{"formula": "C", "sg": "Fd-3m", "case": "O on C's site at the 30° Shockley partial, Burgers vector 1/6⟨112⟩, line along ⟨110⟩, glide plane (111), core structure: glide set, with its core atoms paired along the line, one defect per 10.1 Å of line", "xc": "r2SCAN", "distance from O to its nearest atom (in the bulk, charge 0) [Å]": 1.42, "Löwdin charge of O (in the bulk, charge 0) [e]": -0.28, "relaxation volume (in the bulk, charge 0) [Å³]": 4.3}
{"formula": "gallium nitride (GaN)", "sg": "P63mc", "case": "interstitial O at the threading edge (a-type) dislocation, Burgers vector 1/3⟨11-20⟩, line along [0001], glide plane (1-100), core structure: 8 ring, one defect per 10.4 Å of line", "xc": "r2SCAN", "distance from O to its nearest atom (in the bulk, charge 0) [Å]": 1.46, "Löwdin charge of O (in the bulk, charge 0) [e]": -0.46, "relaxation volume (in the bulk, charge 0) [Å³]": 10.5}
{"formula": "SiC", "sg": "P63mc", "case": "interstitial O at the Si core of the basal 90° Shockley partial, 4H polytype, Burgers vector 1/3⟨1-100⟩, line along ⟨11-20⟩, glide plane (0001), core structure: glide set, with the double-period reconstruction, one defect per 12.3 Å of line", "xc": "r2SCAN", "distance from O to its nearest atom (in the bulk, charge 0) [Å]": 1.41, "Löwdin charge of O (in the bulk, charge 0) [e]": -0.57, "relaxation volume (in the bulk, charge 0) [Å³]": 10.0}